According to r²SCAN on HSE06 geometries, N on O's site next to N on O's site in HfZrO4 in Pc (polar orthorhombic phase, Hf and Zr in alternate (001) planes, charge +3, spin 1/2, on the O site with 2 Hf and 1 Zr at a mean 2.11 Å and the O site with 2 Hf and 2 Zr at a mean 2.19 Å, about C1 symmetry, nucleus: O with 2 Hf at 2.04 to 2.15 Å and 1 Zr at 2.18 Å, 2.61 Å from the atom with the most spin) has a ¹⁷O NQCC of 0.81 MHz and a spin-up minus spin-down electron count in the atom's Voronoi cell of 0.026 electrons. At the r²SCAN+rVV10//rev-vdW-DF2 level, the reaction Ir(C2H4)2(Cp)* → Ir(cyclo[CCHCHCHCH])(C2H4)2* + H* on Ir(211) (remark: the same calculation in rev-vdW-DF2 missed its lab check; the barrier may be far too high, as the path may not begin at the reactant's lowest pose; it probably has a faster way to split) shows an energy of the activated complex relative to the reactant in the gas phase of -4.56 eV. According to CCSD(T) with measured sublimation enthalpies, the reaction NiCp2(g) + HCHO(g) → Ni(s) + 2 CpH(g) + CO(g) has a ΔH_rxn(298 K) of -0.14 eV. At the r²SCAN+rVV10 level, polar orthorhombic (Pca21) Hf0.75Zr0.25O2 with Ca on 6.25% of the cation sites and compensating vacancies on 3.12% of the O sites (stress-free cell, one SQS of composition Hf23Zr7Ca2O62, uniform +P to -P reversal, polar ↔ spacer layers) shows an average anion displacement during polarization switching, measured against the cations of 0.515 Å and a Z* of an anion averaged over its travel of -1.96 e. At the r²SCAN level, the Ir_Ga defect in zinc-blende gallium phosphide (spin state with total moment 0 μB for defect charge 0 and 1 μB for defect charge -1, metastable form of the defect at charge -1) (remark: the spin is unsure; this method missed its lab check) shows a (0/1-) defect level above the top of the valence band of 1.03 eV and a (0/1-) defect level below the bottom of the conduction band of 0.82 eV. According to r²SCAN on r²SCAN+rVV10 geometries, intact adsorbed AsH3 on fluorinated m-HfO2(-111) at a coverage of 18.3 F atoms nm⁻² (adsorption density 0.76 nm⁻²) (remark: the surface is metastable, as it has a lower form; a bond of the surface opens) has a ΔVL on adsorption with respect to the adsorbate-free substrate of -0.43 eV. According to RPBE on r²SCAN+rVV10 geometries, a shorted Hf0.5Zr0.5O2-based FeCAP (Pca21 phase, (111) orientation) with Rh(111) electrodes (6 cation planes thick, ordered alloy, fcc Rh strained to fit the film, abrupt single-domain model, polarization counted from cubic fluorite, with 1/2 O removed for each outermost cation at its top interface, at the bottom electrode) (remark: the same calculation in r2SCAN+rVV10 missed its lab check; includes any change in the interface's bonding) has a change in electron Schottky barrier height on polarization reversal (P away from minus toward the electrode) of -0.13 eV. According to DFT-LDA, antipolar orthorhombic (Pbca) HfO2 with N on 3.12% of the anion sites and H on 3.12% of the anion sites (stress-free, Hf32O60N2H2 cell) (remark: not checked against measurements) has an energy relative to the polar orthorhombic Pca2_1 phase of -18.2 meV per formula unit. At the RPBE on r²SCAN geometries level, an extra Pd atom in amorphous Ti38B25N37 (relaxed from the largest voids, mean over sites) (remark: the same calculation in r2SCAN missed its lab check; a learned potential made the glass; other atoms move most in some hops; single hops understate the barrier to diffusion) shows a lowest hopping barrier (single jump) of 0.98 eV and a solution energy at the transition state of the lowest-barrier hop (bulk Pd reference) of 1.80 eV. At the RPBE//rev-vdW-DF2 level, the Si3H8 adsorbate on a C54-type TiSi2(111) slab with Si termination and 1.7 preadsorbed C6H6 per nm² (slab cell with a surface area of 1.82 nm²) (remark: the same calculation in rev-vdW-DF2 missed its lab check on clean surfaces; a pose with a barely broken bond is lower; an adsorbed state may be short-lived; it may split as it lands; the clean surface's cell may differ in width; it binds differently on the clean surface) shows a change in adsorption energy relative to the clean surface (positive = weaker binding) of 0.07 eV. According to HSE, a N_i-Si_Ga pair in wurtzite gallium nitride (charge +1, spin 1/2, about Cs symmetry, nucleus: Ga with 4 N at 1.93 to 1.95 Å, 4.55 Å from the atom with the most spin, mean of 2 alike) (remark: the isotropic part lacks core polarization) has a principal value of A(⁶⁹Ga) closest to zero of 5.02 MHz, an intermediate-magnitude principal value of the ⁶⁹Ga hyperfine tensor of 5.12 MHz and a gallium-69 hyperfine parameter along the principal axis of strongest coupling of 9.38 MHz. According to harmonic transition-state theory on r²SCAN+rVV10//rev-vdW-DF2, the reaction Hf(MeCp)2(CH3)* → Hf(MeCp)(CH3)* + (MeCp)* on Si-terminated HfSi(210) (axes b < c < a) (remark: the same calculation in rev-vdW-DF2 missed its lab check on barriers) has a log10 k_fwd (s⁻¹) at 200 °C of 9.0, a log10 k_fwd (s⁻¹) at 300 °C of 9.7, a log10 k_fwd (s⁻¹) at 400 °C of 10.2 and a log₁₀(k_−1/s⁻¹), reverse step, per site with θ = 1 for each reacting adsorbate, T = 300 °C of 6.0. At the transition-state theory on PBEsol level, a Si adatom on Rh(110) (remark: the same calculation in r2SCAN+rVV10 missed its lab check on barriers; the prefactor is assumed, and may be tenfold off) shows a surface exchange rate per path for the adatom at 25 °C of 11 s⁻¹, a surface exchange rate per path for the adatom at 100 °C of 2200 s⁻¹, a surface exchange rate per path for the adatom at 250 °C of 920000 s⁻¹ and a surface exchange rate per path for the adatom at 400 °C of 2.6e+07 s⁻¹. According to RPBE ΔSCF on r²SCAN+rVV10 geometries, a surface Pd atom (bonded to H and 9 Pd; level with the adsorbate-free surface's top heavy atom; one of 6 alike) beside reacted SiH4 (split into SiH (on Pd) and 3 × H (on Pd)) on clean Pd(111) surface (adsorption density 0.95 nm⁻²) (remark: its lab check passed, but had no case like this; other products may be lower) has an E_B(Pd 3d5/2) (E_F = 0, calibrated to one experimental line) of 335.09 eV and a binding energy offset of the palladium 3d5/2 photoemission peak from the substrate's own peak of 0.00 eV. According to r²SCAN+rVV10, the reaction GeCl4(g) + H* → GeCl3* + HCl(g) (exchange with a surface group; the two bonds swap partners) at a surface Ge atom next to Si on Si(001)-(2×1):H (A_cell = 2.36 nm²) has a length of the new Ge-Ge bond in the product of 2.43 Å. According to DFT-LDA, BeO with 16.7% cation-site Zn doping in the layered-hexagonal (h-BN-type) phase, layers held planar (relaxed lattice parameters and positions (zero stress), one Be40Zn8O48 SQS, no configurational averaging) (remark: not checked against measurements) has a unit-cell dimension a of 2.783 Å and a c-axis length of 4.819 Å. At the r²SCAN level, an O atom (bonded to 2 Ga and 1 Zn; to 3 Ga and 1 Zn without the defect; 2.70 Å from the defect) at an O vacancy (charge +2; the missing O was bonded to 2 Ga and 1 Zn; nearest metals Zn at 2.0 Å, Ga at 2.4 Å, Ga at 3.0 Å, Zn at 3.5 Å and In at 3.6 Å) in amorphous In-Ga-Zn-O (In:Ga:Zn = 1:4:1) (remark: such values missed their lab check; a learned potential made the glass) shows a ¹⁷O quadrupole coupling constant (C_Q) of 4.81 MHz and an EFG tensor asymmetry of 0.59. At the r²SCAN level, Hf solute in tantalum carbide in Fm-3m (rich limits from the elemental reference phases or the onset of spontaneous vacancy formation, neglecting secondary compound phases) (remark: this method missed its lab check) shows an equilibrium activation energy for diffusion by the Ta vacancy mechanism, relative to its most stable site (Ta-rich limit) of 8.20 eV and an activation energy for Ta-vacancy-mediated diffusion at equilibrium under C-rich conditions, referenced to the most stable site of 7.57 eV. At the r²SCAN molecular dynamics level, the recoil ejection of Mo from the surface of initially clean Mo(100) with 5.1 F atoms added per nm² (Mo launched straight out along the surface normal, E_recoil = 7.082 eV, 9×Mo-Mo + 1×Mo-F bonds, 1.48 Å under the highest atom, A = 0.79 nm², T = 0 K, one run) shows a force pulling the Mo atom back toward the surface at 178.55 fs of 0.48 eV/Å and a force pulling the Mo atom back toward the surface at 230.73 fs of 0.27 eV/Å. According to optB88-vdW//rev-vdW-DF2, the reaction Si3H8* → SiH3SiH2* + SiH3* on Si-terminated tetragonal WSi2(112) precovered with 4.8 CH3 per nm² (1.24 nm² cell) (remark: the same calculation in rev-vdW-DF2 missed its lab check on clean surfaces' barriers; the barrier may be too high, as the path starts above the reactants' lowest state; the layer rearranges into a higher form than its reference, and a lower one may exist; DFT didn't follow the whole path) has an activation energy (E_a) relative to the adsorbed reactant state of 1.74 eV, an energy of the activated complex relative to the reactant in the gas phase of 1.23 eV and a ΔE_TS relative to the clean surface (gas-phase reference for both) of 1.25 eV. According to LAK on r²SCAN+rVV10 geometries, γ-InSe:Zn (R3m) with 3.12% of In replaced by Zn (5.3 × 10^20 cm^-3) (bulk, neutral dopants in a periodic supercell, site with 3 Se and 1 In neighbors below the layer midplane (along z), pristine r2SCAN+rVV10 lattice constants, 3m site symmetry, SOC neglected) (remark: the same calculation in HSE06 missed its lab check; another form is close in energy, and other methods may prefer it) has an optical (conductivity) effective mass of holes in the c direction (undoped host, RBA, same carrier density) of 0.254 m_0 and a conductivity effective mass perpendicular to c for the undoped host with rigid bands at the same hole concentration of 1.41 m_0. According to CCSD(T)//ωB97X-D3(BJ), BF3·THF(g) → BF3(g) + THF(g) (thf: tetrahydrofuran) (remark: not checked against measurements) has a BDE at 0 K of 0.74 eV. At the r²SCAN ΔSCF on r²SCAN+rVV10 geometries level, an O atom (in C4H13N2OV; bonded to H and V; accepting 2 H bonds from O) of the adsorbed product of the step O-V(NMe2)3* + H2O → O-V(NMe2)2(OH)* + HNMe2 (earlier: V(NMe2)4 binds at O-H and loses NMe2 as HNMe2) on (101) surface of α-cristobalite SiO2 with a single-silanol density of 4.9 nm⁻² (adsorption density 0.61 nm⁻²) (remark: its lab check passed, but had no case like this; the product may have lower forms) shows an O 1s BE (vs. E_vac of the adsorbate-free surface, one-point calibration to experiment) of 537.82 eV, a binding energy offset of the oxygen 1s photoemission peak from the substrate's own peak of -0.15 eV, an O 1s CLS in the initial-state approximation, relative to the substrate peak of 0.22 eV and an O 1s core-level shift from the substrate line (final-state part only) of -0.37 eV. At the HISS level, a near-interface oxygen vacancy in the Al2O3/As-terminated In0.5Ga0.5As(001) stack (1.8 Å from the upper As-terminated (001) face of In0.5Ga0.5As, interface 1, into amorphous Al2O3, 4 Al bonded) (remark: one site in one model; one charge is only metastable; the glass itself may hold the carrier; the same calculation in HSE06 missed its lab check) shows a defect transition level (0/-1) above E_V of In0.5Ga0.5As of 1.46 eV, a defect transition level (0/-2) above E_V of In0.5Ga0.5As of 1.27 eV and a defect transition level (-1/-2) above E_V of In0.5Ga0.5As of 1.07 eV. At the PBEsol on r²SCAN geometries level, the Cr_Al defect in purple plague in Fm-3m (remark: not checked against measurements) shows a solution energy of Cr relative to bulk Cr and bulk Al of 1.89 eV. According to r²SCAN, the 13 O atoms (those within 4 Å of the defect) at an O vacancy (charge +2; the missing O was bonded to 1 In and 2 Ga; nearest metals In at 1.9 Å, Ga at 2.5 Å, Ga at 2.6 Å, Ga at 3.0 Å and Ga at 3.3 Å) in amorphous In-Ga-Zn-O (In:Ga:Zn = 2:3:1) (remark: not checked against measurements; a learned potential made the glass; without the cell's charged background, about 0.2 eV higher per unit of positive charge) has a mean initial-state ΔE_B(O 1s) relative to the same atoms with no defect of 0.23 eV. According to HSE, interstitial H near the interface of amorphous Al2O3 on β-Ga2O3(-201) (4.3 Å into the β-Ga2O3 from interface 1, bonded to 1 O at charge +1, bonded to 2 Ga at charge -1, Fermi level at the VBM of β-Ga2O3, against H2 molecules) (remark: one site in one model; not checked against measurements) has a ΔE_f, charge state +1 of -3.02 eV and a ΔE_f, charge state -1 of 5.70 eV. According to rev-vdW-DF2//r²SCAN+rVV10, the etch step *Al + *OH + HF(g) + HF(g) → *Al-F + HF(g) + H2O(g) (HF turning OH into H2O, with a second HF as the proton's relay) on hydroxylated (1-102) surface of α-Al2O3, with terminal and bridging OH at 4.1 and 4.1 nm⁻² respectively (A_cell = 1.22 nm²) (remark: not checked against measurements) has a reaction energy from separated reactants to separated products of -0.51 eV, an energy of reaction from infinitely separated reactants to surface-bound products prior to desorption of -3.14 eV and an E(both gaseous products desorbed) − E(both adsorbed) of 2.63 eV. At the HSE level, an In_Si-Au_Si pair in diamond cubic silicon in Fd-3m (charge -1, spin 1/2, about Cs symmetry, nucleus: Au with 3 Si at 2.35 to 2.39 Å and 1 In at 2.74 Å, part of the defect, 2.38 Å from the atom with the most spin) shows a spin-up minus spin-down electron count in the atom's Voronoi cell of 0.173 electrons, a s-orbital spin population in the atom's PAW sphere of -0.003 electrons, a p-orbital spin population in the atom's PAW sphere of 0.082 electrons and a N_d↑ − N_d↓ in the atom's PAW sphere of 0.040 electrons. At the r²SCAN molecular dynamics level, one impact of a neutral 75 eV Ar atom on clean Ru(0001) surface (normal impact on a slab at 0 K, aimed 0.1 Å off center in the widest gap between top atoms, with top Ru atoms 1.46 and 1.58 Å off the incident axis, signed depth from the topmost host atom, negative outward) (remark: one trajectory, not a mean) shows an E_kin,slab(t = 112.4 fs) of 11.40 eV, an E_kin,slab(t = 154.4 fs) of 20.00 eV and an E_kin,slab(t = 664 fs) of 11.56 eV. At the RPBE//rev-vdW-DF2 level, the reaction Ti(CH3)2(NH3)Cp2* → Ti(CH3)(NH3)Cp2* + CH3* on N/Ti-terminated TiN(100) shows an activation energy (E_a) relative to the adsorbed reactant state of 0.69 eV. At the ωB97X-D3(BJ) level, the gas-phase insertion reaction of SiHCl with SiCl(CH3)3 giving CH3Si(CH3)2SiHCl2 shows a Δ_rS(298 K, 1 bar) of -159.9 J/(mol K) and a zero-point vibrational energy contribution to the heat of reaction of 10.4 kJ mol⁻¹.